DFT results

Compound	Case	Method	Remark	Result
polar orthorhombic (Pca21) HfO2 with Al on 6.25% of the cation sites and Mo on 3.12% of the cation sites	stress-free, one quasi-random Hf29Al2MoO64 cell	r2SCAN+rVV10	-	direction-averaged clamped-strain static permittivity 23.0; ε11^S (static, a = long axis) 18.8; ε22^S (static) 25.0; clamped static relative permittivity along the polar axis c 25.1
boron on the silicon site near the SiO2/Si3N4 interface	at a depth of 0.8 Å in amorphous SiO2 from interface 2, with 1 N and 3 O nearest neighbors	DFT-HSE06	one site in one model; shallow levels aren't counted	stable charge state q at EF = EV (amorphous Si3N4) 0.00 e; thermodynamically stable charge state for EF at the a-Si3N4 CBM -1 e
Al(CH3)I(ads) → Al(CH3)(ads) + I(ads) on the Cu(111) surface	-	harmonic transition-state theory on r2SCAN+rVV10//rev-vdW-DF2	the same calculation in rev-vdW-DF2 missed its lab check on barriers; a bond is so stretched that an adsorbate may be little more than its pieces	log10 k_fwd (s⁻¹) at 200 °C 11.5; log10 k_fwd (s⁻¹) at 300 °C 11.7; log10 k_fwd (s⁻¹) at 400 °C 11.8
pristine Ir(111)	band of the Mo-Cl stretch of Cl bonded to Mo (one mode per cell) at the reacting site after the step MoO2Cl2 → MoO2Cl* + Cl*, lateral cell size 1.0 nm²	DFT-PBEsol	such values missed their lab check in r2SCAN+rVV10; the product may have lower forms	harmonic wavenumber 422 cm-1